DFT results

formula & symmetry & method & modulus of rigidity (G) [GPa] & modulus of elasticity in tension [GPa] \\
\hline
Fe6Sn & R-3m & r²SCAN & 63 & 167 \\